Computed values

## K$_3$CdNp$_2$O$_9$ (space group P$\bar{3}$m1)
r2SCAN results
enthalpy of formation: -2.46 eV/atom

## CaCu$_4$Al (space group Cmmm)
r2SCAN results
enthalpy of formation: -0.21 eV/atom

## CoMn$_2$Br$_6$ (space group C2/m)
r2SCAN+U+rVV10 results
enthalpy of formation: -1.01 eV/atom

## Rh$_4$InBi$_{12}$ (space group Im$\bar{3}$)
r2SCAN+rVV10 results
enthalpy of formation: -0.17 eV/atom

## SrBi$_4$Si$_3$O$_{13}$ (space group P6$_3$)
r2SCAN results
enthalpy of formation: -2.29 eV/atom

## Tm5Bi3 (space group Pnma)
r2SCAN+rVV10 results
enthalpy of formation: -0.80 eV/atom

## BaAg2PuCl8 (space group P-1)
r2SCAN+U results
enthalpy of formation: -1.75 eV/atom

## Y$_2$Cr$_3$O$_{12}$ (space group P$\bar{1}$)
r2SCAN results
enthalpy of formation: -2.46 eV/atom

## Pd$_4$Pt$_3$Ga (space group C2/m)
r2SCAN results
enthalpy of formation: -0.23 eV/atom

## SrMnO$_3$ (space group C2/m)
r2SCAN+U results
enthalpy of formation: -2.51 eV/atom

## C14H10N4O6Zn (space group P-1)
r2SCAN+rVV10 results
enthalpy of formation: -0.37 eV/atom

## WO2F (space group Pc)
r2SCAN+U results
enthalpy of formation: -2.34 eV/atom

## Sn$_3$BrF$_5$ (space group P2$_1$/c)
r2SCAN results
enthalpy of formation: -2.15 eV/atom

## HfPtAl$_5$ (space group P4/mmm)
r2SCAN results
enthalpy of formation: -0.60 eV/atom

## NbCuZn$_{11}$ (space group C2/m)
r2SCAN results
enthalpy of formation: -0.06 eV/atom

## MnRu$_2$As (space group Fm$\bar{3}$m)
r2SCAN results
enthalpy of formation: -0.22 eV/atom